DFT results

Ir2 V1 Zn1 in P4/mmm, +2% biaxial strain in the (001) plane; r2SCAN+rVV10; density of states within about 0.2 eV of the Fermi level: 0.769 states/eV per atom; mean Fermi velocity: 4.522 10⁵ m/s
TiZrTaS6 in P3m1; HSE06+D3(BJ); density of states within about 0.2 eV of the Fermi level: 0.246 states/eV per atom
Al3 As2 Ga1 N2 in Cmm2; PBEsol; density of states within about 0.2 eV of the Fermi level: 0.167 states/eV per atom
Ag1 Au1 In3 Sn1 in Pmm2, at 3 GPa; HSE06; density of states within about 0.2 eV of the Fermi level: 0.276 states/eV per atom
Cu2 Ni1 Pt1 in P4/mmm, on the lattice of NiCu2In; PBEsol+SOC; density of states within about 0.2 eV of the Fermi level: 1.309 states/eV per atom; largest spin moment on one atom: 0.035 μB
Hf2 Rh1 Zr1 in P4/mmm, +1.6% uniaxial strain along [110], other dimensions held; optB88-vdW; density of states within about 0.2 eV of the Fermi level: 0.961 states/eV per atom; mean Fermi velocity: 3.452 10⁵ m/s; energy relative to the unstrained cell: 3.296 meV/atom; uniaxial stress, positive in tension: 3.142 GPa
ZrIr2Pd in P4/mmm; HSE12s; density of states within about 0.2 eV of the Fermi level: 0.449 states/eV per atom; mean Fermi velocity: 6.068 10⁵ m/s; shear modulus (Hill average): 150.0 GPa; Young's modulus (Hill average): 378.6 GPa; elastic constant C11: 421.9 GPa; elastic constant C12: 177.6 GPa
Au in R-3m; HSE06; density of states within about 0.2 eV of the Fermi level: 0.252 states/eV per atom; mean Fermi velocity: 14.88 10⁵ m/s
C2 Ga1 Nb4 P1 in P-6m2; r2SCAN; density of states within about 0.2 eV of the Fermi level: 0.357 states/eV per atom
Al1 Cu3 in R-3m; r2SCAN+SOC (remark: doubtful); density of states within about 0.2 eV of the Fermi level: 0.268 states/eV per atom; mean Fermi velocity: 7.943 10⁵ m/s
Mg1 Sr1 in Pm-3m; r2SCAN; density of states within about 0.2 eV of the Fermi level: 0.878 states/eV per atom; mean Fermi velocity: 5.235 10⁵ m/s; Drude plasma energy (mean over directions): 4.710 eV; resistivity times mean free path, ρλ (mean over directions): 14.32 10⁻¹⁶ Ω m²
Ir1 Rh1 in Pmmn; PBEsol; density of states within about 0.2 eV of the Fermi level: 1.065 states/eV per atom; Drude plasma energy (mean over directions): 8.790 eV; resistivity times mean free path, ρλ (mean over directions): 4.316 10⁻¹⁶ Ω m²
V1 W1 in Fd-3m, +1.5% biaxial strain in the (111) plane, other dimensions held; PBEsol; density of states within about 0.2 eV of the Fermi level: 0.923 states/eV per atom; mean Fermi velocity: 5.007 10⁵ m/s; energy relative to the unstrained cell: 11.25 meV/atom; mean in-plane stress, positive in tension: 7.986 GPa
Ca1 Mg2 Pd3 in P4/mmm, on the lattice of CaMg2Ag3; HSE06; density of states within about 0.2 eV of the Fermi level: 0.326 states/eV per atom
Nb1 Ni1 Si3 Zr1 in Amm2; HSE06; density of states within about 0.2 eV of the Fermi level: 0.309 states/eV per atom
Co1 Cr1 Ta2 in Fm-3m, on the lattice of Ta2CrRu; LAK; density of states within about 0.2 eV of the Fermi level: 0.595 states/eV per atom; mean Fermi velocity: 2.860 10⁵ m/s; spin polarisation near the Fermi level: 66.43 %; largest spin moment on one atom: 1.686 μB